First-principles data

HISS gives a neutral Sn vacancy in Mg3Ag3Sn (space group P63/m) (28-atom cell) a density of states within about 0.4 eV of the Fermi level of 0.280 states/eV per atom.

OFR2 gives Pb substituting for In (site 2 of 4) in In4Au3SnBi (space group P3m1) (1 in 16) a density of states within about 0.4 eV of the Fermi level of 0.367 states/eV per atom.

HISS predicts that a P-for-N substitution (site 5 of 5) in Zr2Hf6CN7 (space group Pmmm) (1 in 14) has a density of states within about 0.4 eV of the Fermi level of 0.226 states/eV per atom.

HSE06 gives MoW3NbC5 (space group P3m1) a density of states within about 0.4 eV of the Fermi level of 0.226 states/eV per atom.